Compound; Space group; System; Functional; Remark; Result
baddeleyite (ZrO2); -; Sc-vacancy pair (Sc_Zr–V_O), charge +1, on the O site with 3 Zr at 2.05 to 2.16 Å, atom: Sc with 6 O at 2.06 to 2.25 Å, part of the defect; HSE06 ΔSCF on r2SCAN geometries; such values missed their lab check, which had only other elements; core-level Sc 2p binding-energy shift (relative to Sc on Zr's site at charge -1) 0.42 eV
4H-SiC; -; Sc-H pair (Sc_Si–H_i), 4H polytype, charge 0, on the Si site with 4 C at 1.88 to 1.89 Å, atom: Sc with 4 C at 2.10 to 2.16 Å, part of the defect; HSE06 ΔSCF on r2SCAN geometries; such values missed their lab check, which had only other elements; core-level Sc 2p binding-energy shift (relative to Sc on Si's site at charge -1) 1.09 eV
α-GaN; -; Sc-Sc pair (Sc_Ga–Sc_Ga), charge 0, atom: Sc with 4 N at 2.05 to 2.07 Å, part of the defect; PBEsol ΔSCF on r2SCAN geometries; such values missed their lab check, which had only other elements; core-level Sc 2p binding-energy shift (relative to Sc on Ga's site at charge 0) -0.04 eV
wurtzite AlN; -; O-Sc pair (O_N–Sc_Al), charge +1, atom: Sc with 3 N at 2.02 to 2.06 Å and 1 O at 2.10 Å, part of the defect; r2SCAN ΔSCF; such values missed their lab check, which had only other elements; "core-level Sc 2p binding-energy shift (relative to Sc on Al's site at charge 0) 1.11 eV; initial-state part of the Sc 2p shift (relative to Sc on Al's site at charge 0) 1.13 eV; final-state (screening) part of the Sc 2p shift (relative to Sc on Al's site at charge 0) -0.02 eV"
cubic Sc2O3; Ia-3; N-H pair (N_O–H_i), charge 0, atom: Sc with 5 O at 2.11 to 2.14 Å, 1 N at 2.14 Å and 1 H at 2.18 Å, 2.1 Å from the defect; r2SCAN ΔSCF; such values missed their lab check, which had only other elements; "core-level Sc 2p binding-energy shift (relative to the same site in the perfect crystal) -0.35 eV; core-level Sc 2p binding-energy shift (relative to the mean over Sc's sites in the perfect crystal) -0.38 eV; initial-state part of the Sc 2p shift (relative to the same site in the perfect crystal) -0.23 eV; final-state (screening) part of the Sc 2p shift (relative to the same site in the perfect crystal) -0.12 eV"